Calculated properties

We ran DFT-HSE06 on the (001) CdTl2GeS4 surface (space group I-42m) (film 13.0 angstroms in thickness) and found that its conduction band minimum below the vacuum level is 5.52 eV.

When the (110) NbNiO4 surface (space group I41md) (film 9.3 angstroms in thickness) is calculated with MACE-MPA-0 (machine-learned potential), the E_surf is 0.66 J/m2.

We ran HSE06+D3(BJ) on a two-dimensional (2D) nanosheet of ThCaI6 (space group C2/m) (2L) and found that its calculated smallest valence-to-conduction band gap at the same k-point is 3.714 eV.

When the (101) PdCoTi4 surface (space group P4/mmm) (film 11.4 angstroms in thickness) is calculated with DFT-PBEsol, the density of states N(E) averaged over approximately E_F ± 0.2 eV is 0.986 states/eV per atom and the maximum local spin moment is 0.000 μB.

When a neutral Ga-on-Ir antisite in Y2Ir3Ga (space group R-3m) (24-atom cell) is calculated with r2SCAN+D3(BJ)-ATM (remark: doubtful: the average over energy may be far from the value at the Fermi level itself, and can even change the other way), the density of states N(E) averaged over approximately E_F ± 0.4 eV is 0.523 states/eV per atom.

When the (11-20) Al2Co2Ti surface (space group R3m) (film 6.9 angstroms in thickness) is calculated with DFT-r2SCAN (remark: doubtful: the cells may differ in a second way, such as a distortion that only some of them made, so their differences needn't come from the stated change), the magnetization M is 0.33 μ_B/atom.

When the (001) surface of Fe6PtNi2 (space group C2/m) (10.5 Å film) is calculated with DFT-HSE06, the work function Φ is 4.10 eV.

When the (010) InSb2Se surface (space group P-1) (film 14.0 angstroms in thickness) is calculated with DFT (LDA), the ionization potential (IP) is 4.98 eV.